DFT results

| Crystal | Theory | Remark | Result |
|---|---|---|---|
| gas-phase reaction ZnEt2 + NH3 → ZnEt(NH2) + C2H6 | transition-state theory on PBE0-D3(BJ) | not checked against measurements; the barrier from the reactants' complex may be much higher | log10 of the pseudo-first-order rate constant in s⁻¹ at 100 Pa of co-reactant and 200 °C -8.1; log10 of the pseudo-first-order rate constant in s⁻¹ at 100 Pa of co-reactant and 300 °C -6.2; log10 of the pseudo-first-order rate constant in s⁻¹ at 100 Pa of co-reactant and 400 °C -4.8 |
| gas-phase reaction ZrI4 + H2S → ZrI3(SH) + HI | transition-state theory on ωB97M-V//PBE0-D3(BJ) | not checked against measurements; the barrier from the reactants' complex may be much higher | log10 of the pseudo-first-order rate constant in s⁻¹ at 100 Pa of co-reactant and 200 °C -4.3; log10 of the pseudo-first-order rate constant in s⁻¹ at 100 Pa of co-reactant and 300 °C -2.9; log10 of the pseudo-first-order rate constant in s⁻¹ at 100 Pa of co-reactant and 400 °C -1.9 |
| gas-phase reaction TaF5 + H2 → TaHF4 + HF | transition-state theory on ωB97M(2)//PBE0-D3(BJ) | not checked against measurements; the saddle lies below the separated products | log10 of the pseudo-first-order rate constant in s⁻¹ at 100 Pa of co-reactant and 200 °C -12.2; log10 of the pseudo-first-order rate constant in s⁻¹ at 100 Pa of co-reactant and 300 °C -9.4; log10 of the pseudo-first-order rate constant in s⁻¹ at 100 Pa of co-reactant and 400 °C -7.3 |
| gas-phase reaction Te(OMe)2 + H2O → Te(OH)(OMe) + MeOH | transition-state theory on CCSD(T)//PBE0-D3(BJ) | not checked against measurements; the barrier from the reactants' complex may be much higher | log10 of the pseudo-first-order rate constant in s⁻¹ at 100 Pa of co-reactant and 200 °C -4.3; log10 of the pseudo-first-order rate constant in s⁻¹ at 100 Pa of co-reactant and 300 °C -3.2; log10 of the pseudo-first-order rate constant in s⁻¹ at 100 Pa of co-reactant and 400 °C -2.4 |
| the gas-phase reaction ZrI4 + NH3 → ZrI3(NH2) + HI | transition-state theory on r2SCAN-D4//PBE0-D3(BJ) | not checked against measurements; the saddle lies below the separated products; the barrier from the reactants' complex may be much higher | log10 of the pseudo-first-order rate constant in s⁻¹ at 100 Pa of co-reactant and 200 °C -3.5; log10 of the pseudo-first-order rate constant in s⁻¹ at 100 Pa of co-reactant and 300 °C -2.3; log10 of the pseudo-first-order rate constant in s⁻¹ at 100 Pa of co-reactant and 400 °C -1.4 |
| gas-phase reaction SiH3(NMe2) + NH3 → SiH3(NH2) + HNMe2 | transition-state theory on CCSD(T)//PBE0-D3(BJ) | not checked against measurements; the barrier from the reactants' complex may be much higher | log10 of the pseudo-first-order rate constant in s⁻¹ at 100 Pa of co-reactant and 200 °C -10.6; log10 of the pseudo-first-order rate constant in s⁻¹ at 100 Pa of co-reactant and 300 °C -8.4; log10 of the pseudo-first-order rate constant in s⁻¹ at 100 Pa of co-reactant and 400 °C -6.9 |
| the gas-phase reaction GaH3 + H2S → GaH2(SH) + H2 | transition-state theory on r2SCAN-D4//PBE0-D3(BJ) | not checked against measurements; the barrier from the reactants' complex may be much higher | log10 of the pseudo-first-order rate constant in s⁻¹ at 100 Pa of co-reactant and 200 °C 2.6; log10 of the pseudo-first-order rate constant in s⁻¹ at 100 Pa of co-reactant and 300 °C 2.8; log10 of the pseudo-first-order rate constant in s⁻¹ at 100 Pa of co-reactant and 400 °C 3.0 |
| gas-phase reaction In(OMe)3 + H2S → In(OMe)2(SH) + MeOH | transition-state theory on ωB97M-V//PBE0-D3(BJ) | not checked against measurements; the reactants first form a complex; the barrier from the reactants' complex may be much higher | log10 of the pseudo-first-order rate constant in s⁻¹ at 100 Pa of co-reactant and 300 °C 6.1; log10 of the pseudo-first-order rate constant in s⁻¹ at 100 Pa of co-reactant and 400 °C 5.6 |
| gas-phase reaction Sn(OMe)4 + NH3 → Sn(NH2)(OMe)3 + MeOH | transition-state theory on r2SCAN-D4//PBE0-D3(BJ) | not checked against measurements; the saddle lies below the separated products; the reactants first form a complex; the barrier from the reactants' complex may be much higher | log10 of the pseudo-first-order rate constant in s⁻¹ at 100 Pa of co-reactant and 200 °C 3.1; log10 of the pseudo-first-order rate constant in s⁻¹ at 100 Pa of co-reactant and 300 °C 3.0; log10 of the pseudo-first-order rate constant in s⁻¹ at 100 Pa of co-reactant and 400 °C 2.9 |
| gas-phase reaction SiH3(NsBu2) + H2O → SiH3(OH) + HNsBu2 | transition-state theory on CCSD(T)//PBE0-D3(BJ) | not checked against measurements; the barrier from the reactants' complex may be much higher | log10 of the pseudo-first-order rate constant in s⁻¹ at 100 Pa of co-reactant and 200 °C -7.1; log10 of the pseudo-first-order rate constant in s⁻¹ at 100 Pa of co-reactant and 300 °C -5.6; log10 of the pseudo-first-order rate constant in s⁻¹ at 100 Pa of co-reactant and 400 °C -4.5 |
| gas-phase reaction Ti(NEtMe)4 + HF → TiF(NEtMe)3 + HNEtMe | transition-state theory on ωB97M(2)//PBE0-D3(BJ) | not checked against measurements; the reactants first form a complex; the barrier from the reactants' complex may be much higher | log10 of the pseudo-first-order rate constant in s⁻¹ at 100 Pa of co-reactant and 200 °C 5.7; log10 of the pseudo-first-order rate constant in s⁻¹ at 100 Pa of co-reactant and 300 °C 5.0; log10 of the pseudo-first-order rate constant in s⁻¹ at 100 Pa of co-reactant and 400 °C 4.5 |
| gas-phase reaction Zn(OtBu)2 + H2O → Zn(OH)(OtBu) + tBuOH | transition-state theory on PBE0-D3(BJ) | not checked against measurements; the saddle lies below the separated products; the reactants first form a complex; the barrier from the reactants' complex may be much higher | log10 of the pseudo-first-order rate constant in s⁻¹ at 100 Pa of co-reactant and 200 °C 4.7; log10 of the pseudo-first-order rate constant in s⁻¹ at 100 Pa of co-reactant and 300 °C 4.2; log10 of the pseudo-first-order rate constant in s⁻¹ at 100 Pa of co-reactant and 400 °C 3.8 |